{"compound": "Mg on the Si site at the (110) twin boundary in MnP-type NiSi", "system": "1.47 solute atoms per nm²", "method": "r2SCAN meta-GGA", "shortest Mg-Ni distance [Å]": 2.45, "shortest Mg-Si distance [Å]": 2.55, "Bader charge of the Mg solute [e]": 1.60, "expansion normal to the boundary, relative to the clean one [Å]": 0.02}